MoTi3Ge2 (P2/m) by HSE -> DOS near EF (about ±0.4 eV) 0.563 states/eV per atom
Mg2CdSc6In3 (C2/m), +2.4% biaxial strain in the (100) plane by r2SCAN-L -> DOS near EF (about ±0.4 eV) 0.874 states/eV per atom, energy relative to the unstrained structure 6.812 meV per atom, direction-averaged in-plane stress σip (positive for tension) 1.873 GPa
ZrHf2Sc9 (Immm), -2.25% [010] uniaxial strain by optB86b-vdW -> DOS near EF (about ±0.4 eV) 1.587 states/eV per atom
Sn2GeSi9 (P3m1), +1.2% uniaxial strain along [0001] by DFT-LDA -> DOS near EF (about ±0.4 eV) 0.130 states/eV per atom